Calculated properties

formula	space group	theory	result
Tl2PtF5	Immm	r2SCAN	a-axis electron effective mass 0.18 m_0
AgGa5Al2	P1	r2SCAN	Re(ε) at 633 nm -34; imaginary part of the dielectric function at 633 nm 36
KBa₄Sb₃O₁₂	Im3̄m	r2SCAN	E_hull 14 meV atom⁻¹; cohesive energy Ec 4.84 eV per atom; density ρ 6.33 g/cc; SOC-corrected formation energy -2.298 eV per atom
Y₃Rh₃In₂Sn	Amm2	r2SCAN	stiffness matrix element C44 19.1 GPa; stiffness matrix element C55 49.5 GPa; stiffness matrix element C66 50.5 GPa